## cubic CdO(111) (space group Pm-3n), 7.2 Å slab
PBEsol results
electron affinity: 4.93 eV